Q: What does HSE06 on r2SCAN geometries give for an H atom (neighbours In at 1.79 Å (which has 5 O), Zn at 1.96 Å (3 O); nearest O at 2.50 and 2.74 Å) at an O vacancy holding one H (charge 0; as H on metal; the missing O was bonded to 2 In and 1 Ga; nearest metals Ga at 1.9 Å, In at 2.3 Å, Zn at 2.7 Å, In at 2.7 Å and In at 3.6 Å) in amorphous InGaZnO4 (cooled at 270 K/ps) (remark: a learned potential made the glass; it may ionize in a larger cell; this form is never the stable one in HSE06)?
A: The net s spin on the atom (in its PAW sphere) is 0.011 electrons.